At the DFT-LDA level, CuAlSSe (space group No. 9) shows a mean electron mass of 0.17 m_e.

According to r2SCAN meta-GGA, SnPt₂S₂Se₄ (space group No. 5) (remark: doubtful) has a mean electron mass of 0.68 m_e.

According to r2SCAN meta-GGA, YScGeSiO₇ (space group No. 1) has a mean electron mass of 0.53 m_e.

According to r2SCAN+D3(BJ), a freestanding sheet of GaTeCl (space group No. 58) (N = 2 layers) has a mean electron mass of 0.31 m_e.

According to DFT (PBE), MgSn₂Pb₂Se₃Te₂ (space group No. 8) has a mean electron mass of 0.24 m_e.

According to r2SCAN+D3(BJ), a freestanding sheet of BiSbS₃ (space group No. 8) (1 layer thick) has a mean electron mass of 0.29 m_e.

According to PBE+D3(BJ), a freestanding sheet of 4H-SnS₂ (space group No. 186) (N = 2 layers) has a mean electron mass of 0.38 m_e.

According to PBE+D3(BJ), Sn₅S₉Se (space group No. 8) has a mean electron mass of 0.37 m_e.

At the DFT (PBE) level, Hf3ZrO8 (space group P21) shows a mean electron mass of 1.35 m_e.

According to DFT (PBE), Na₂TaNbO₆ (space group No. 225) has a mean electron mass of 0.41 m_e.

At the rev-vdW-DF2 level, GeBiSbTe₄ (space group No. 12) shows a mean electron mass of 0.10 m_e.

According to DFT-LDA, Ba2ZrSnO6 (space group P4/mmm) has a mean electron mass of 0.40 m_e.

At the TPSS level, MoWS₆ (space group No. 103) shows a mean electron mass of 0.38 m_e.

According to r2SCAN meta-GGA, K₄AgAuBi₂ (space group No. 12) has a mean electron mass of 0.24 m_e.

At the PBE+D3(BJ) level, LiO₄I (space group No. 88) shows a mean electron mass of 0.47 m_e.

According to r2SCAN meta-GGA, WSO₆ (space group No. 148) has a mean electron mass of 0.98 m_e.